gas-phase reaction B(iBu)Cl2 → BHCl2 + Me2C=CH2
functional: ωB97M(2)//PBE0-D3(BJ)
remark: not checked against measurements
reaction enthalpy change, ΔH_rxn (298 K): 126.9 kJ/mol

abstraction reaction B(CH₃)₃ + H → B(CH₂)(CH₃)₂ + H₂ in the gas phase
functional: ωB97M-V//ωB97X-D3(BJ)
enthalpy change from reactants to products at 298 K: -30.4 kJ/mol
reaction Gibbs energy Δ_rG at 100 °C and 1 bar: -39.8 kJ/mol
reaction Gibbs energy Δ_rG at 200 °C and 1 bar: -43.0 kJ/mol
reaction Gibbs energy Δ_rG at 300 °C and 1 bar: -46.4 kJ/mol
reaction Gibbs energy Δ_rG at 400 °C and 1 bar: -49.8 kJ/mol

bimolecular gas-phase insertion step SiH₂ + SiH₂Cl₂ → SiH₂ClSiH₂Cl
functional: r²SCAN-D4//ωB97X-D3(BJ)
enthalpy change from reactants to products at 298 K: -239.3 kJ/mol

bimolecular gas-phase insertion step SiF₂ + SnCl₄ → Sn(SiClF₂)Cl₃
functional: PBE0-D3(BJ)//ωB97X-D3(BJ)
enthalpy change from reactants to products at 298 K: -186.3 kJ/mol

gas-phase reaction ZnH(OEt) → Zn + EtOH
functional: PBE0-D3(BJ)
remark: not checked against measurements
reaction enthalpy change, ΔH_rxn (298 K): 22.7 kJ/mol
entropy of reaction at 298 K and 1 bar: 101 J/(mol K)

gas-phase reaction ZnH(CF3) → Zn + CHF3
functional: ωB97M-V//PBE0-D3(BJ)
remark: not checked against measurements
reaction enthalpy change, ΔH_rxn (298 K): -40.1 kJ/mol
ΔG (298 K, 1 bar): -72 kJ/mol
ΔG (500 K, 1 bar): -93 kJ/mol
ΔG (700 K, 1 bar): -113 kJ/mol

vapor-phase oxidative addition reaction between Ir(acac)(CO) and HI yielding IrH(acac)I(CO), acac: acetylacetonate
functional: PW6B95-D3(BJ)//ωB97X-D3(BJ)
remark: the same calculation in ωB97M-V missed its lab check on transition metals' reaction enthalpies
enthalpy change from reactants to products at 298 K: -230.7 kJ/mol

the gas-phase reaction WOI3 → WOI2 + I
functional: rev-vdW-DF2//PBE0-D3(BJ)
remark: not checked against measurements
molar enthalpy of reaction at 298 K: 260.8 kJ/mol

gas-phase abstraction Co(tmeda)Cl2 + CH3 → Co(CH3N(CH3)CH2CHN(CH3)CH3)Cl2 + CH4, tmeda: tetramethylethylenediamine
functional: r²SCAN-D4//ωB97X-D3(BJ)
remark: the same calculation in ωB97M-V missed its lab check on transition metals' reaction enthalpies; spin-contaminated
enthalpy change from reactants to products at 298 K: -68.3 kJ/mol

gas-phase ligand exchange Pt(MeCp)(CH3)3 + AlCl3 → Pt(MeCp)(CH3)2Cl + Al(CH3)Cl2
functional: PW6B95-D3(BJ)//ωB97X-D3(BJ)
remark: not checked against measurements
enthalpy change from reactants to products at 298 K: 59.9 kJ/mol

gas-phase reaction cyclo[CH(SiCl3)CHCHCHCH] → cyclo[C(SiCl3)CHCHCHCH] + H
functional: r²SCAN-D4//PBE0-D3(BJ)
remark: not checked against measurements
molar enthalpy of reaction at 298 K: 327.5 kJ/mol

gas-phase reaction WCl6 + SiH4 → WHCl5 + SiH3Cl
functional: ωB97M(2)//PBE0-D3(BJ)
remark: not checked against measurements
reaction enthalpy change, ΔH_rxn (298 K): -3.8 kJ/mol

gas-phase abstraction from SiH(CH₃)₃ by OH to form SiH(CH₂)(CH₃)₂ and H₂O
functional: PW6B95-D3(BJ)//ωB97X-D3(BJ)
enthalpy change from reactants to products at 298 K: -64.9 kJ/mol

gas-phase reaction InH2Et → InH3 + C2H4
functional: CCSD(T)//PBE0-D3(BJ)
remark: not checked against measurements
reaction enthalpy change, ΔH_rxn (298 K): 97.9 kJ/mol

gas-phase reaction Al(CH3)2I → Al(CH3) + CH3I
functional: rev-vdW-DF2//PBE0-D3(BJ)
remark: not checked against measurements
molar enthalpy of reaction at 298 K: 293.6 kJ/mol

gas-phase reaction VEt4 + NH3 → VEt3(NH2) + C2H6
functional: ωB97M-V//PBE0-D3(BJ) in PySCF
remark: not checked against measurements
reaction enthalpy change, ΔH_rxn (298 K): -108.7 kJ/mol

gas-phase protolysis Ti(N(CH3)2)4 + HCl → Ti(N(CH3)2)3Cl + HN(CH3)2
functional: PBE0-D3(BJ)//ωB97X-D3(BJ)
remark: the same calculation in ωB97M-V missed its lab check on transition metals' reaction enthalpies
enthalpy change from reactants to products at 298 K: -108.4 kJ/mol

the gas-phase reaction NiCp(NO) → Ni(NO) + Cp
functional: r²SCAN+rVV10//PBE0-D3(BJ)
remark: not checked against measurements
molar enthalpy of reaction at 298 K: 452.9 kJ/mol

gas-phase reaction VCl4 + H2O → VCl3(OH) + HCl
functional: ωB97M-V//PBE0-D3(BJ)
remark: not checked against measurements
reaction enthalpy change, ΔH_rxn (298 K): 2.9 kJ/mol
ΔG (298 K, 1 bar): -1 kJ/mol
ΔG (500 K, 1 bar): -4 kJ/mol
ΔG (700 K, 1 bar): -8 kJ/mol

gas-phase reaction SnH3(SiH3) → SnH2 + SiH4
functional: CCSD(T)//PBE0-D3(BJ)
remark: not checked against measurements
reaction enthalpy change, ΔH_rxn (298 K): 93.3 kJ/mol

oxidative addition reaction Pt(CH₃)₂(CO)₂ + NH₃ → PtH(CH₃)₂(NH₂)(CO)₂ in the gas phase
functional: ωB97M-V//ωB97X-D3(BJ)
remark: this method missed its lab check on transition metals' reaction enthalpies
enthalpy change from reactants to products at 298 K: 164.2 kJ/mol
reaction Gibbs energy Δ_rG at 100 °C and 1 bar: 219.7 kJ/mol
reaction Gibbs energy Δ_rG at 200 °C and 1 bar: 234.8 kJ/mol
reaction Gibbs energy Δ_rG at 300 °C and 1 bar: 249.8 kJ/mol
reaction Gibbs energy Δ_rG at 400 °C and 1 bar: 264.7 kJ/mol

gas-phase reaction Sb(NiPr2)3 → SbH(NiPr2)2 + iPrN=CMe2
functional: ωB97M(2)//PBE0-D3(BJ)
remark: not checked against measurements
reaction enthalpy change, ΔH_rxn (298 K): 65.0 kJ/mol

the gas-phase reaction CH2CHCHCCH2 → CH2CCHCCH + H2
functional: r²SCAN-D4//PBE0-D3(BJ)
remark: not checked against measurements
molar enthalpy of reaction at 298 K: 195.4 kJ/mol

gas-phase reaction Si(CH3)3(NHSi(CH3)3) + SiF(OSiH3)3 → SiF(CH3)3 + Si(CH3)3(NHSi(OSiH3)3), second reactant: a molecular model of a fluoride; surface modeled: silica
functional: ωB97M-V//ωB97X-D3(BJ)
remark: not checked against measurements
enthalpy change from reactants to products at 298 K: -21.8 kJ/mol
reaction Gibbs energy Δ_rG at 100 °C and 1 bar: -18.5 kJ/mol
reaction Gibbs energy Δ_rG at 200 °C and 1 bar: -17.5 kJ/mol
reaction Gibbs energy Δ_rG at 300 °C and 1 bar: -16.4 kJ/mol
reaction Gibbs energy Δ_rG at 400 °C and 1 bar: -15.3 kJ/mol